DFT results

Q: What does RPBE//rev-vdW-DF2 give for Al–ligand bond cleavage in Al(N(CH3)2)2* yielding Al(N(CH3)2)* and N(CH3)2* on the Al/Ni-terminated NiAl(110) slab (remark: this method puts whole depositions too far uphill)?
A: The reaction energy (each species adsorbed separately) is 0.53 eV.

Q: What does RPBE//r2SCAN+rVV10 give for the reaction C (second layer) + Si (top layer) → C (top layer) + Si (second layer) (direct exchange between the top two layers; the two bonded atoms swap places directly, with no adatom or vacancy to help) on Cl-covered Si(001)-2×1, strained by −1.5% in its plane (2.29 nm² cell) (remark: not checked against measurements)?
A: The reaction energy is 1.30 eV.

Task: estimate the RPBE//rev-vdW-DF2 result for the reaction CH2C(N)N* → CH2CN* + N* on Ni/Si-terminated NiSi(111) (remark: not checked against measurements).
Answer: reaction energy (each species adsorbed separately) -0.05 eV

Q: What does rev-vdW-DF2 give for the reaction Ti(CH3CH(CH3)O)2* + H* → Ti(CH3CH(CH3)O)* + CH3CH(CH3)OH* on Si-terminated C54-TiSi2(111) (remark: this method puts whole depositions too far uphill)?
A: The reaction energy (each species adsorbed separately) is 0.89 eV.

Task: estimate the HSE06-D3(BJ)//r2SCAN+rVV10 result for the reaction GeH4 → GeH3* + H* (with the H going to the surface's O) on a-Al2O3 with an OH site density of 7.2 sites/nm² (1.11 nm² cell) (remark: not checked against measurements; one patch of a glass that a learned potential made; the slab has a lower form).
Answer: reaction energy (from the separated reactants to the adsorbed products, with the surface annealed) 0.05 eV

Task: estimate the rev-vdW-DF2 result for the reaction IrO(EtCp)* → Ir(EtCp)* + O* on Ir(111) (remark: this method puts whole depositions too far uphill).
Answer: reaction energy (each species adsorbed separately) -0.27 eV

Q: What does r2SCAN+rVV10 give for the reaction [C5H7O2]* + Hf(MeCp)2Me(OMe) → Me* + [C5H7O2]Hf(MeCp)2(OMe) (Hf(MeCp)2Me(OMe) = methoxo(methyl)bis(methylcyclopentadienyl)hafnium) at a full inhibitor layer of acetylacetone (enol) (bound by Hacac + NH2* → C5H7O2* + NH3; 3.4 per nm²), less one molecule per cell, on amorphous Si3N4 with 4.3×10¹⁴ cm⁻² NH2 and 4.3×10¹⁴ cm⁻² NH (1.16 nm² cell) (remark: not checked against measurements; its edge-sharing tetrahedra may be unusually reactive; one patch of a glass that a learned potential made; the slab has a lower form)?
A: The reaction energy (from the separated reactants to the adsorbed products) is -1.69 eV and the reaction energy (from the separated reactants to the separated products) is -0.69 eV.

Q: What does RPBE//rev-vdW-DF2 give for the reaction PhMe* → cyclo[C(CH2)CHCHCHCHCH]* + H* on Mo(110) (remark: not checked against measurements)?
A: The reaction energy (each species adsorbed separately) is -0.52 eV.